Computed values

Task: estimate the r²SCAN result for substitutional antimony on the silicon site in the vicinity of the polar-face 4H-SiC/SiO2 interface (within the 4H-SiC layer, 1.3 Å from its C-polar (000-1) face adjoining SiO2 at interface 2, site bonded to 4 C) (remark: one site in one model; shallow levels aren't counted; includes a wider rearrangement of the stack).
Answer: stable charge with the Fermi level at the VBM of 4H-SiC 1 e and stable charge with the Fermi level at the CBM of 4H-SiC -1 e